Crystal, Case, Functional, Remark, Result
"hydroxylated anatase TiO2(001), with 4.7 terminal OH per nm²", "etch step *Ti + *OH + HCl(g) → *Ti-Cl + H2O(g) (HCl turning OH into H2O), 1.28 nm² cell", r2SCAN+rVV10, not checked against measurements; a better way to the gas may need less, overall barrier including desorption (largest rise from any state to a later one) 1.64 eV
OH-terminated α-Al2O3(0001) with a bridging-OH coverage of 15.3 per nm², "reaction OH* + aniline → NHPh* + H2O (surface group's replacement), in-plane supercell area 1.37 nm²", r2SCAN+rVV10, "not checked against measurements; a higher saddle may lie on the way; a lower path may exist; the path ends above the lowest product, and the step's own rise may be far lower; the product isn't quite the equation's", overall energy barrier including desorption (largest rise from any state to a later one) 3.44 eV
4H-SiC(0001) with a single hydrogen atom chemisorbed on each first-layer Si atom, "etch step (*C)3Si• + Cl2(g) → (*C)3SiCl + Cl(g) (the dangling bond taking Cl from Cl2), A_cell = 0.98 nm²", HSE06-D3(BJ)//r2SCAN+rVV10, this method missed its lab check on barriers; its electronic state is in doubt; no saddle was found; on the hexagonally stacked one of this polytype's two terraces; semilocal DFT tends to lower or remove radicals' barriers, "overall energy barrier (largest increase from any state to a subsequent one, including desorption) 0.24 eV"
GaF3(01-12) at its fivefold site, "ligand transfer F* + GeCl4 → Cl* + GeFCl3, which hands Cl to a top Ga atom (originally bonded to 5 F), 2.01 nm² slab cell", rev-vdW-DF2//r2SCAN+rVV10, r2SCAN+rVV10 missed its lab check on barriers; a more strongly bound state lies off this path; the ligand ends on another atom, overall barrier including desorption (largest rise from any state to a later one) 0.47 eV
outward diffusive transport of F at the mixed Si–Ti termination of Ti5Si3(0001), "2.1 F atoms/nm², from the most stable subsurface site within 2.15 Å of the surface to the most stable surface site", rev-vdW-DF2, not checked against measurements; not fully relaxed, overall ΔE‡ (no ZPE correction) 0.53 eV; change in the energy barrier on including zero-point energy 0 eV; prefactor of the rate constant at 300 °C 3e+12 s⁻¹
near-surface C diffusion into the Al-terminated Al3Ta(110) slab, "1.4 C atoms/nm², from the lowest-energy site within 2.15 Å below the surface to the lowest-energy site at a depth of 2.15–5 Å", r2SCAN+rVV10 on rescaled rev-vdW-DF2 geometries, "not checked against measurements; a whole plane shifted sideways, so it may depend on the slab's size; a lower route may have been missed", overall ΔE‡ (no ZPE correction) 2.67 eV
S diffusion into the Ta(110) surface, "1.6 S atoms/nm², from the lowest-energy site within 2.15 Å below the surface to the lowest-energy site at a depth of 2.15–4.3 Å", r2SCAN+rVV10 on rescaled rev-vdW-DF2 geometries, not checked against measurements; a host atom moved far off its site; the saddle leads to a state with a displaced host atom, overall ΔE‡ (no ZPE correction) 2.07 eV
outward diffusive transport of C at the mixed Ni–Si termination of NiSi(010), "cell axes with b < a < c, 1.7 C/nm², from the most stable site within the top 2.15 Å out to the most stable site on the surface", BEEF-vdW on rescaled rev-vdW-DF2 geometries, not checked against measurements; a host atom moved far off its site; the saddle leads to a state with a displaced host atom, overall ΔE‡ (no ZPE correction) 0.69 eV
near-surface H diffusion into the Al-terminated NiAl(100) slab, "H coverage 1.5 atoms/nm², from the most stable surface site to the most stable subsurface site up to 2.15 Å deep", BEEF-vdW on rescaled rev-vdW-DF2 geometries, not checked against measurements, overall ΔE‡ (no ZPE correction) 1.55 eV
"Si(100)-(2×1), with one H on each dimer atom", "etch step (*Si)2(*SiH)Si• + Br2(g) → (*Si)2(*SiH)SiBr + Br(g) (the dangling bond taking Br from Br2), 1.18 nm² cell", RPBE//r2SCAN+rVV10, r2SCAN+rVV10 missed its lab check on barriers; no saddle was found; semilocal DFT tends to lower or remove radicals' barriers, "overall energy barrier (largest increase from any state to a subsequent one, including desorption) 0.24 eV"
sulfur outdiffusion at the titanium (0001) surface, "1.9 S nm⁻², initial state: lowest-energy site 2.15–4.3 Å deep, final state: lowest-energy site ≤ 2.15 Å deep", r2SCAN+rVV10 on rescaled rev-vdW-DF2 geometries, "not checked against measurements; magnetic, but relaxed without spin", overall ΔE‡ (no ZPE correction) 1.74 eV
inward migration of F at the mixed Si/Ti-terminated (131) surface of C54-TiSi2, "axes a < b < c, the most weakly bound atom of an adsorbed layer of 5.4 F atoms/nm² (4 per cell), with the others left on the surface, from its most stable site on the surface to that up to 2.15 Å deep", r2SCAN+rVV10 on rescaled rev-vdW-DF2 geometries, not checked against measurements; the saddle leads to a state with a displaced host atom, overall ΔE‡ (no ZPE correction) 2.62 eV
a-SiO2 with 4.1 OH/nm², "reaction O-H* + (O)2SiH(NMe2)* → (O)3SiH* + HNMe2 (later ligand exchange; following O-H* + SiH(NMe2)3 → O-SiH(NMe2)2* + HNMe2 and then O-H* + O-SiH(NMe2)2* → (O)2SiH(NMe2)* + HNMe2; the grafted Si is bonded to two O of the surface), in-plane supercell area 1.45 nm²", RPBE//r2SCAN+rVV10, "r2SCAN+rVV10 missed its lab check on barriers; may be largely strain; one patch of a glass that a learned potential made; the path ends above the lowest product, and the step's own rise may be far lower", overall energy barrier including desorption (largest rise from any state to a later one) 1.42 eV
diffusion of H toward the bulk at the Co/Si-terminated CoSi2(110) surface, "H overlayer of areal density 9.9 nm⁻² (8 atoms per cell), most weakly held atom penetrating from its optimal site on the surface to its optimal site no more than 2.15 Å beneath it, remainder left adsorbed", RPBE on rescaled rev-vdW-DF2 geometries, "not checked against measurements; metastable, as a structure with another adatom moved lies lower; the saddle leads to a state with another adatom moved", overall ΔE‡ (no ZPE correction) 1.29 eV
(NH2 + H)/AlN(10-10) at a coverage of one NH2 on each surface Al and one H on each surface N, "reaction N-H* + N-Al(NH2)2* → (N)2Al(NH2)* + NH3 (condensation; following N-H* + AlMe3 → N-AlMe2* + CH4 and then N-AlMe2* + NH3 → N-AlMe(NH2)* + CH4 and then N-AlMe(NH2)* + NH3 → N-Al(NH2)2* + CH4; the grafted Al is bonded to one N and one NH2 of the surface), A_cell = 0.93 nm²", rev-vdW-DF2//r2SCAN+rVV10, "not checked against measurements; may be largely strain; the path ends above the lowest product, and the step's own rise may be far lower", overall energy barrier including desorption (largest rise from any state to a subsequent one) 2.47 eV
a-HfO2 with 6.7 OH/nm², "etch step *Hf + *OH + HF(g) + NH3(g) → *Hf-F + H2O(g) + NH3(g) (HF turning OH into H2O, with NH3 as the proton's relay), 1.19 nm² slab cell", HSE06-D3(BJ)//r2SCAN+rVV10, not checked against measurements; a better way to the gas may need less; a higher saddle may lie on the way; one patch of a glass that a learned potential made; the saddle covers only a later part of the step, overall barrier including desorption (largest rise from any state to a later one) 1.92 eV
otherwise unpassivated GaSb(110) surface, "reaction C2H5* → H* + C2H4(g) (β-hydride elimination; the group's β H atom goes to a surface Sb atom that is three or more bonds from its site) at two bonded surface atoms (Ga-C2H5 and bare Sb), in-plane supercell area 1.58 nm²", r2SCAN+rVV10, "not checked against measurements; the path ends above the lowest product, and the step's own rise may be far lower", overall energy barrier including desorption (largest rise from any state to a later one) 2.10 eV
otherwise unpassivated GaN(11-20) surface, "reaction NH3(g) + C2H5* → NH2* + C2H6(g) (exchange with a surface group; the molecule's H atom bonds to the surface group's C atom, and the rest of the molecule stays on the surface) at a surface Ga atom, neighbouring N capped by H, 1.14 nm² simulation cell", r2SCAN+rVV10, "not checked against measurements; the barrier may be largely the molecule's release from another site; the path ends above the lowest product, and the step's own rise may be far lower", overall energy barrier including desorption (largest rise from any state to a later one) 2.15 eV
GaAs(110) surface with every top-layer Ga capped by one OH and every top-layer As capped by one H, "reaction O-H* + Ti(NMe2)4 → O-Ti(NMe2)3* + HNMe2 (first ligand exchange), in-plane supercell area 1.35 nm²", ωB97M-V//r2SCAN+rVV10, "r2SCAN+rVV10 missed its lab check on barriers; the path ends above the lowest product, and the step's own rise may be far lower", overall energy barrier including desorption (largest rise from any state to a later one) 0.37 eV
N diffusion into the Si-terminated (112) surface of tetragonal WSi2, "N overlayer of areal density 4.8 nm⁻² (4 atoms per cell), most weakly held atom penetrating from its optimal site on the surface to its optimal site no more than 2.15 Å beneath it, remainder left adsorbed", rev-vdW-DF2, not checked against measurements; the saddle leads to a state with a displaced host atom, overall ΔE‡ (no ZPE correction) 1.85 eV; change in the energy barrier on including zero-point energy -0.02 eV; prefactor of the rate constant at 300 °C 7.1e+12 s⁻¹
O diffusion into the Ru(10-10) surface, "O overlayer of areal density 14.4 nm⁻² (10 atoms per cell), most weakly held atom penetrating from its optimal site on the surface to its optimal site no more than 2.15 Å beneath it, remainder left adsorbed", BEEF-vdW on rescaled rev-vdW-DF2 geometries, "not checked against measurements; metastable, as a structure with a displaced host atom lies lower", overall ΔE‡ (no ZPE correction) 0.65 eV